LAK on r2SCAN geometries run on amorphous InGaZnO4 (cooled at 3 K/ps), Zn atom (bonded to 4 O; 2.92 Å from the defect) at an O vacancy (charge 0; the missing O was bonded to 1 In, 1 Ga and 2 Zn; nearest metals Zn at 1.7 Å, Ga at 1.8 Å, Zn at 2.3 Å, In at 2.4 Å and Zn at 2.9 Å) (remark: such values missed their lab check; a learned potential made the glass) finished: nuclear quadrupole coupling constant C_Q of ⁶⁷Zn = -20.8 MHz